DFT results

formula & case & theory & remark & C_Q(¹⁷O) [MHz] \\
\hline
amorphous InGaZnO$_{4}$ generated with a cooling rate of 270 K/ps & O atom (bonded to 1 In, 1 Ga and 1 Zn; 3.56 Å from the defect) at an O vacancy (charge 0; the missing O was bonded to 2 In, 1 Ga and 1 Zn; nearest metals Ga at 1.5 Å, Zn at 2.2 Å, In at 2.3 Å, In at 2.8 Å and Ga at 3.3 Å) & HSE06 on r2SCAN geometries & such values missed their lab check; a learned potential made the glass & 5.24 \\